Simulation summary

The reaction Si2H5* + H* → SiH2* + SiH4(g) (elimination from an adsorbed fragment; the group's SiH3 leaves with the other site's H, and its Si atom bonds to that site) at the two atoms of one dimer (Si-Si2H5 and Si-H) on otherwise hydrogen-covered silicon (001)-(2×1) surface (surface supercell of 2.36 nm²) was studied in transition-state theory on rev-vdW-DF2//r2SCAN+rVV10 (remark: not checked against measurements), where its decadic logarithm of the kinetic constant for passing over the barrier, k in s⁻¹, at 400 °C equals -4.1, its decadic logarithm of the kinetic constant for passing over the barrier, k in s⁻¹, at 600 °C equals 0.1, its decadic logarithm of the kinetic constant for passing over the barrier, k in s⁻¹, at 800 °C equals 2.7 and its decadic logarithm of the kinetic constant for passing over the barrier, k in s⁻¹, at 1000 °C equals 4.5.